Calculated properties

* clean Si(100)-p(2×2) with buckled dimers, band of the Mo-Cl stretch of Cl bonded to Mo (mixed with the motion of the slab's own bonds; one mode per cell) at the reacting site after the step MoO2Cl2 → MoO2Cl* + Cl*, A_cell = 1.2 nm²: GGA-PBEsol (remark: the product may have lower forms; less sure, as it couples to atoms that were held) harmonic wavenumber 381 cm^-1
* (101) surface of α-cristobalite SiO2 with 4.9 Q³ silanols/nm², band of the Si-O stretch of OH bonded to Si (mixed with the motion of the slab's own bonds; the lower in wavenumber of 2 such; one mode per cell) at the reacting site after the step O-H* + SiMe2(NMe2)2 → O-SiMe2(NMe2)* + HNMe2, A_cell = 1.6 nm²: r2SCAN+rVV10 (remark: such values missed their lab check in r2SCAN+rVV10; the product may have lower forms) harmonic wavenumber 911 cm^-1, harmonic freq. (deuterated, H → D) 911 cm^-1